First-principles data

DFT-r2SCAN run on RbNa3N4O12 in R32 finished: n(Rb 4p) per atom summed over filled states = 6.0, centroid of the occupied Rb 4p PDOS (E_VBM = 0) = -8.58 eV, n(N 2p) per atom summed over filled states = 1.8, centroid of the occupied N 2p PDOS (E_VBM = 0) = -7.82 eV, n(O 2p) per atom summed over filled states = 4.5, centroid of the occupied O 2p PDOS (E_VBM = 0) = -3.17 eV
DFT-r2SCAN run on ordered TiTa0.5Nb1.5 in P-1 finished: n(Ti 3d) per atom summed over filled states = 2.8, Ti 3d-band center vs. E_F (occupied states) = -1.22 eV, n(Ta 5d) per atom summed over filled states = 4.0, Ta 5d-band center vs. E_F (occupied states) = -1.68 eV, n(Nb 4d) per atom summed over filled states = 4.4, Nb 4d-band center vs. E_F (occupied states) = -1.63 eV
DFT-r2SCAN run on InAu2Tb2 in P4/mbm finished: n(In 5p) per atom summed over filled states = 2.4, In 5p-band center vs. E_F (occupied states) = -2.26 eV
DFT-r2SCAN run on CuGd3O6 in P-1 finished: n(Gd 5d) per atom summed over filled states = 1.2, centroid of the occupied Gd 5d PDOS (E_VBM = 0) = -2.56 eV, n(Gd 4f) per atom summed over filled states = 7.1, centroid of the occupied Gd 4f PDOS (E_VBM = 0) = -2.27 eV, n(Cu 3d) per atom summed over filled states = 9.0, centroid of the occupied Cu 3d PDOS (E_VBM = 0) = -3.10 eV
DFT-r2SCAN run on Ir3Sr2O8 in C2/m finished: n(Ir 5d) per atom summed over filled states = 6.7, centroid of the occupied Ir 5d PDOS (E_VBM = 0) = -3.38 eV, n(O 2p) per atom summed over filled states = 5.0, centroid of the occupied O 2p PDOS (E_VBM = 0) = -4.60 eV
r²SCAN+rVV10 run on In2ScLiBr6 in P21/c finished: n(Sc 3d) per atom summed over filled states = 1.5, n(In 5s) per atom summed over filled states = 2.0, centroid of the occupied In 5s PDOS (E_VBM = 0) = -2.19 eV, n(In 5p) per atom summed over filled states = 0.8, n(Br 4p) per atom summed over filled states = 5.4, centroid of the occupied Br 4p PDOS (E_VBM = 0) = -2.51 eV
DFT-r2SCAN run on ordered Zr0.5Ti0.5In in P4/mmm finished: n(In 5p) per atom summed over filled states = 2.4, In 5p-band center vs. E_F (occupied states) = -3.10 eV
DFT-r2SCAN run on Ga2Pd2MgLa in P-3m1 finished: n(La 5d) per atom summed over filled states = 2.0, La 5d-band center vs. E_F (occupied states) = -1.98 eV, n(La 4f) per atom summed over filled states = 0.1, La 4f-band center vs. E_F (occupied states) = -1.37 eV, n(Pd 4d) per atom summed over filled states = 9.3, Pd 4d-band center vs. E_F (occupied states) = -3.43 eV
DFT-r2SCAN run on Ba6Y2PtRu3O18 in P3m1 finished: n(Ru 4d) per atom summed over filled states = 5.6, centroid of the occupied Ru 4d PDOS (E_VBM = 0) = -4.55 eV, n(O 2p) per atom summed over filled states = 5.0, centroid of the occupied O 2p PDOS (E_VBM = 0) = -3.39 eV
r²SCAN+rVV10 run on PtLa6Sb2 in P-62m finished: n(Sb 5s) per atom summed over filled states = 1.5, Sb 5s-band center vs. E_F (occupied states) = -9.22 eV, n(Sb 5p) per atom summed over filled states = 3.6, Sb 5p-band center vs. E_F (occupied states) = -2.55 eV
DFT-r2SCAN run on CaPtAl11 in C2/m finished: n(Pt 5d) per atom summed over filled states = 9.0, Pt 5d-band center vs. E_F (occupied states) = -4.91 eV, n(Al 3p) per atom summed over filled states = 2.2, Al 3p-band center vs. E_F (occupied states) = -4.39 eV
DFT-r2SCAN run on Pd3IrSc2Si4 in P-4m2 finished: n(Si 3p) per atom summed over filled states = 3.0, Si 3p-band center vs. E_F (occupied states) = -4.14 eV